DFT results

Ga2Ni9Ti (space group P4/mmm) by DFT-r2SCAN -> ε_2^inter(3 eV) 14, ε_2^inter(5 eV) 7.2
Ir5Ta4Mg (space group P4/mmm) by DFT-r2SCAN -> ε_2^inter(3 eV) 24, ε_2^inter(5 eV) 12
AuPd4B (space group C2/c) by DFT-r2SCAN -> ε_2^inter(0.5 eV) 90, ε_2^inter(0.75 eV) 38, ε_2^inter(1 eV) 28, ε_2^inter(1.25 eV) 25, ε_2^inter(1.5 eV) 22, ε_2^inter(2 eV) 17
Rh2CuAl4 (space group P4/mmm) by DFT-r2SCAN -> ε_2^inter(3 eV) 8.6, ε_2^inter(5 eV) 6.6
NpBiCeN2 (space group I4mm) by DFT-r2SCAN -> ε_2^inter(0.5 eV) 21, ε_2^inter(0.75 eV) 21, ε_2^inter(1 eV) 20, ε_2^inter(1.25 eV) 18, ε_2^inter(1.5 eV) 12, ε_2^inter(2 eV) 11
Au2GeBi (space group R-3m) by DFT-r2SCAN -> ε_2^inter(3 eV) 8.1, ε_2^inter(5 eV) 3.5
TiZr2HfN (space group P4/mmm) by DFT-r2SCAN -> ε_2^inter(0.5 eV) 55, ε_2^inter(0.75 eV) 55, ε_2^inter(1 eV) 38, ε_2^inter(1.25 eV) 32, ε_2^inter(1.5 eV) 24, ε_2^inter(2 eV) 16
Zn11CuZr (space group C2/m) by DFT-r2SCAN -> ε_2^inter(3 eV) 27, ε_2^inter(5 eV) 5.9
Tl3Ra (space group P63/mmc) by DFT-r2SCAN -> ε_2^inter(3 eV) 8.1, ε_2^inter(5 eV) 4.8
Rh2Co (space group P4/nmm) by DFT-r2SCAN -> ε_2^inter(3 eV) 18, ε_2^inter(5 eV) 4.2
Sn3Ca3Sr4N2 (space group Cmmm) by DFT-r2SCAN -> ε_2^inter(3 eV) 13, ε_2^inter(5 eV) 5.0
ordered Sr0.5Ca0.5Sn (space group Pmc21) by DFT-r2SCAN -> ε_2^inter(3 eV) 16, ε_2^inter(5 eV) 5.5